Q: What does r²SCAN+SOC give for Ni3Sn (space group No. 139)?
A: The D(E) averaged from about 0.2 eV below to about 0.2 eV above EF is 0.605 states/eV per atom.

Task: estimate the r²SCAN result for Ru7Al (space group No. 225) (strained +2.25% in shear between [110] and [001]) (remark: doubtful).
Answer: D(E) averaged from about 0.2 eV below to about 0.2 eV above EF 1.115 states/eV per atom and elastic strain energy 3.859 meV per atom

Q: What does rev-vdW-DF2 give for PtNb2S6 (space group No. 12) (-1.2% isotropic strain within the (001) plane)?
A: The D(E) averaged from about 0.2 eV below to about 0.2 eV above EF is 0.164 states/eV per atom, the elastic strain energy is 2.453 meV per atom and the average in-plane normal stress (+ tensile, − compressive) is -1.464 GPa.

Q: What does WC give for YRu (space group No. 221) (-0.75% strain applied along the [111] axis)?
A: The D(E) averaged from about 0.2 eV below to about 0.2 eV above EF is 0.884 states/eV per atom, the average Fermi velocity is 5.469 10⁵ m/s, the elastic strain energy is 0.357 meV per atom and the uniaxial stress (tension positive) is -0.889 GPa.

Q: What does LDA give for Sn4C2TeSe (space group No. 187)?
A: The D(E) averaged from about 0.2 eV below to about 0.2 eV above EF is 0.388 states/eV per atom.

Task: estimate the PBEsol result for AgCo2SbTe4 (space group I-42m).
Answer: D(E) averaged from about 0.2 eV below to about 0.2 eV above EF 0.792 states/eV per atom, shear modulus (VRH average) 5.19 GPa, aggregate Young's modulus Y (VRH) 15.15 GPa, elastic tensor component C11 72.25 GPa, elastic tensor component C12 53.97 GPa and elastic tensor component C13 57.21 GPa

Task: estimate the PBEsol result for CuVAl (space group I4mm).
Answer: D(E) averaged from about 0.2 eV below to about 0.2 eV above EF 0.548 states/eV per atom and average Fermi velocity 3.268 10⁵ m/s

Q: What does optB88-vdW give for Sc4Li3Zn (space group No. 123) (with the lattice vectors of Sc4Pd3Zn)?
A: The D(E) averaged from about 0.2 eV below to about 0.2 eV above EF is 1.256 states/eV per atom.

Task: estimate the rev-vdW-DF2 result for Co3Si (space group No. 221).
Answer: D(E) averaged from about 0.2 eV below to about 0.2 eV above EF 1.461 states/eV per atom, average Fermi velocity 1.862 10⁵ m/s, spin polarisation of the electronic states near the Fermi level -30.67 %, shear modulus (VRH average) 121.4 GPa, aggregate Young's modulus Y (VRH) 313.1 GPa and elastic tensor component C11 346.5 GPa

Task: estimate the PBEsol+SOC result for UFeSe3 (space group No. 63) (remark: doubtful).
Answer: D(E) averaged from about 0.2 eV below to about 0.2 eV above EF 1.754 states/eV per atom, max. atomic spin moment ms 1.604 μB and largest orbital moment magnitude on any atom 2.304 μB

Task: estimate the WC result for elemental rhodium (Rh) (space group No. 225).
Answer: D(E) averaged from about 0.2 eV below to about 0.2 eV above EF 1.325 states/eV per atom and average Fermi velocity 6.066 10⁵ m/s

Q: What does rev-vdW-DF2 give for Mo2ReS4Se2 (space group No. 8) (remark: doubtful: the average over energy may be far from the value at the Fermi level itself, and can even change the other way)?
A: The D(E) averaged from about 0.2 eV below to about 0.2 eV above EF is 0.579 states/eV per atom.

Task: estimate the LDA (VWN) result for ScAu4Sn (space group F-43m) (on the lattice of ScCu4Sn).
Answer: D(E) averaged from about 0.2 eV below to about 0.2 eV above EF 0.577 states/eV per atom

Task: estimate the PBEsol result for MnFe2CoNi (space group No. 42).
Answer: D(E) averaged from about 0.2 eV below to about 0.2 eV above EF 1.221 states/eV per atom, spin polarisation of the electronic states near the Fermi level 1.09 % and max. atomic spin moment ms 2.282 μB

Task: estimate the WC result for Ti2ZnN MAX phase.
Answer: D(E) averaged from about 0.2 eV below to about 0.2 eV above EF 0.556 states/eV per atom

Task: estimate the r²SCAN result for CsCl-type rhodium aluminide ((110) in-plane biaxial strain of +2%, no out-of-plane cell relaxation).
Answer: D(E) averaged from about 0.2 eV below to about 0.2 eV above EF 0.302 states/eV per atom, average Fermi velocity 5.358 10⁵ m/s, elastic strain energy 15.31 meV per atom and average in-plane normal stress (+ tensile, − compressive) 9.002 GPa